Simulation summary

crystal, symmetry, case, theory, remark, result
yttrium tetraboride, "P4/mbm, tetragonal", "B-site O (O_B) (site 1 of 3), 1 out of 32", HSE06, -, ΔE_sub 1.49 eV
potassium manganese trichloride, "P4/mbm, tetragonal", -, PET-OMat-S (machine-learned potential), not the ground state, lowest zone-center optical phonon frequency (negative if imaginary) 31.83 1/cm
Cu1 Np1 O1 P1, "P4/nmm, tetragonal", "Np-site Lu (Lu_Np), 1 out of 8", PBEsol, -, DOS near E_F (about ±0.4 eV) 1.152 states/eV per atom; electron spin polarization in an energy window around E_F 91.86 %; total magnetization of the cell 20.63 μB; largest single-site spin moment (m_max) 2.636 μB
Ag1 Se3 Sn2 Te1, "R-3m, rhombohedral", -, HSE12s, -, DOS near E_F (about ±0.4 eV) 0.360 states/eV per atom
Mn4CuO8, C2/m, "(100) surface, 3.8 Å film", PBEsol, -, surface formation energy 1.21 J/m^2
La3HfSb5, P63/mcm, -, PBEsol, -, DOS near E_F (about ±0.4 eV) 0.314 states/eV per atom
La2 Rh4 Sb3 Y1, "P-4m2, tetragonal", "neutral Y on the Rh site (Y_Rh) (site 2 of 3), 30-atom supercell", SG4, -, DOS near E_F (about ±0.4 eV) 0.619 states/eV per atom
Au5CuSn6, P-31m, "(10-10) surface, 19.3 Å film", HSE06, -, workfunction 4.50 eV
γ-germanium(IV) nitride, "Fd-3m, cubic", "N-site Cl (Cl_N), 6.25% Cl doping", LDA, -, calculated electronic gap between occupied and empty levels 0.000 eV
monoclinic BaIrO3, C2/m, "Cl substituting for O (site 1 of 6), 1 in 18", HSE06, -, total magnetization of the cell 3 μB; largest single-site spin moment (m_max) 0.663 μB
Hf3 Mg3 Zr1, "P63/m, hexagonal", "neutral Zr on the Mg site (Zr_Mg), 28-atom supercell", r²SCAN, -, mean radial displacement of the defect's first coordination shell (positive outward) -0.002 Å; largest atomic shift in the host crystal 0.067 Å
Zr3V3C, Fd-3m, "B substituting for C, 1 in 4", HSE06, -, DOS near E_F (about ±0.4 eV) 0.976 states/eV per atom
potassium manganese trifluoride, -, "(100) thin film, approximately 9 Å thick", PBEsol, not the ground state, valence band maximum below the vacuum level 3.79 eV
Mo5 W2, "I4/mmm, tetragonal", -, vdW-DF, -, DOS near E_F (about ±0.4 eV) 0.613 states/eV per atom
Ge4 Pb1 S2 Te3, "Cm, monoclinic", -, r²SCAN, -, volume 26.6 Å³/atom
Hf2 Sn1, "I4/mmm, tetragonal", "(001) facet, 19.2 Å thin film", vdW-DF-C09, doubtful: it includes the strain energy of another functional's geometry, surface formation energy 3.00 J/m^2